crystal	symmetry	system	method	remark	result
Ir	Fm-3m	freestanding 0.68-nm-thick (110)-oriented thin film, 5 atomic layers, with 9.5 F atoms/nm² adsorbed in an ordered layer on the top face	RPBE on rescaled r²SCAN geometries	functionals differ widely on its moments	maximum atomic magnetic moment 0.00 Bohr magnetons
Rh	Fm-3m	freestanding 1.75-nm-thick (110)-oriented thin film, 13 atomic layers	RPBE on rescaled r²SCAN geometries	functionals differ widely on its moments	maximum atomic magnetic moment 0.00 Bohr magnetons
Ru	P63/mmc	(0001) cleavage with Al replacing Ru atoms at the fracture plane, 3.95 Al per nm² or 1 per 4 primitive cells of the plane, neutral cell, cut between atomic planes 2.13 Å apart	r2SCAN	-	maximum local magnetic moment at large rigid separation 0.52 Bohr magnetons
TaAs	I41md	freestanding 1.8-nm-thick (112)-oriented thin film, 16 atomic layers, unlike faces with the top one Ta-terminated	RPBE on rescaled r²SCAN geometries	functionals differ widely on its moments	maximum atomic magnetic moment 0.47 Bohr magnetons; lowest signed atom-resolved magnetic moment (positive along the largest moment) -0.01 Bohr magnetons; net total of the atom-resolved magnetic moments (32-atom cell) 1.08 Bohr magnetons